compound; space group; system; theory; remark; result; experiment
Y3AlSe6; Cmc2_1, no. 36; -; DFT (r2SCAN); -; energy of formation -1.9 eV per atom; -
LuCrB4; Pbam, no. 55; -; r2SCAN+rVV10; -; "shear modulus 221 GPa; Young's modulus 495 GPa"; -
Hf7NbO16; P1, no. 1; -; r2SCAN0; -; calculated band gap 3.0 eV; -
inverse spinel MgGa2O4; Imma, no. 74; -; a fit to the RPA's screening (on r2SCAN's bands); -; inverse range of the screening 1.47 Å⁻¹; -
Mg4ZnO5; R-3m; -; the study of doping limits (r2SCAN, against HSE06's band edges); -; "p-type doping limit above the valence-band top 0.53 eV; n-type doping limit below the conduction-band bottom 1.27 eV; lower doping limit 0.53 eV"; -
Ti3B3N; Cmcm, no. 63; compare: mixture; DFT (PBEsol); -; "volume in PBEsol 9.25 Å³ per atom; formation energy in PBEsol -1.297 eV per atom"; -
Pd5TlS; P4/mmm, no. 123; -; DFT (r2SCAN); -; "shear modulus 34 GPa; Young's modulus 96 GPa"; -
ordered PbSe0.75S0.25; P4/mmm, no. 123; -; r2SCAN+rVV10; without spin-orbit coupling; calculated band gap 0.5 eV; -
Sn4GeTe4Se; R3m, no. 160; -; DFT (r2SCAN); -; "density 6.11 g/cm³; energy above competing phases 28 meV/atom; cohesive energy 3.07 eV/atom"; -
witherite (BaCO3); Pnma; -; hybrid DFT (HSE06); -; calculated band gap 6.3 eV; -
α-Bi2Se3; -; -; r2SCAN+rVV10; -; "density 7.48 g/cm³; cohesive energy 3.08 eV/atom"; density = 7.51 g/cm³ (tetradymite), cohesive energy = 2.62 eV per atom (heats of formation)
cubic perovskite BaNbO3; Pm-3m; -; DFT (r2SCAN); -; "density 6.70 g/cm³; energy above competing phases -21 meV/atom; cohesive energy 6.51 eV/atom"; -
CsAgS3; C2/c, no. 15; -; hybrid DFT (HSE06); -; "calculated least direct gap 2.43 eV; calculated band gap with spin-orbit coupling 2.15 eV"; -
Ag4CdGe2S7; Cc, no. 9; -; derived from a search for surface states (r2SCAN+rVV10); "may differ on a face or cut of like energy; a learned potential puts a cut that couldn't be used 0.13 J/m² lower"; share of the crystal's semilocal gap that the face keeps 0.00 %; -
AgGa2AsSe2; I-4m2; -; r2SCAN, of the electrons alone, at long wavelengths; -; "refractive index 3.058; birefringence 0.092"; -
ZrIrCu; Imma; -; DFT (r2SCAN); -; energy of formation -0.6 eV per atom; -
SmTiNi; P4/nmm, no. 129; -; DFT (r2SCAN); -; volume 20 Å³ per atom; -
Hg5Te4Se; I-4; -; a learned potential, harmonic, on a structure that the potential relaxed and DFT didn't; -; "lowest optical phonon at Γ (negative if imaginary) by a learned potential 19 cm⁻¹; highest phonon at Γ without the LO shift by a learned potential 169 cm⁻¹; lowest phonon among the waves that double the cell (negative if imaginary) by a learned potential 8 cm⁻¹; most imaginary phonon (negative, or 0 if there is none) by a learned potential 0 cm⁻¹; top of the phonon spectrum by a learned potential 173 cm⁻¹; mean phonon frequency by a learned potential 92 cm⁻¹"; -
Sr2SnSe4; Ama2, no. 40; -; hybrid DFT (HSE06); -; calculated least direct gap 2.90 eV; -
Hf2Fe7; C2/m, no. 12; -; DFT (r2SCAN); -; "density 10.10 g/cm³; energy above competing phases 32 meV/atom; cohesive energy 5.21 eV/atom; states at Fermi level 0.54 per eV per atom"; -
(001)-oriented WGe2 surface; Pnma, no. 62; -; DFT (r2SCAN); -; work function 4.7 eV; -
(010)-oriented AsTeS2 surface; P1, no. 1; -; r2SCAN+rVV10; -; surface energy 0.1 J/m²; -
BaAgTeF; P4/nmm; -; hybrid DFT (HSE06); -; "complexity factor of the holes in HSE06 2.5; hole mass in HSE06, in the lightest direction 0.39 mₑ; least vertical distance from the holes' band to the next, near its edge, in HSE06 0.35 eV; assured complexity factor of the holes in HSE06 2.5; assured density-of-states mass of the holes in HSE06 1.05 mₑ"; -
ScAlB3; R-3m; -; DFT (r2SCAN); -; volume 10 Å³ per atom; -